Crystal	Symmetry	System	Theory	d_min(H-Si) [Å]	d_min(H-Mo) [Å]	H offset from the nearest ideal Si position [Å]	Jump length of H [Å]
Mo3Si (trimolybdenum silicide)	Pm-3n, #223	migration of the H interstitial, highest saddle point along the three-dimensional migration path, H adjacent to 1 Si and 2 Mo	r²SCAN	1.72	1.76	1.53	1.13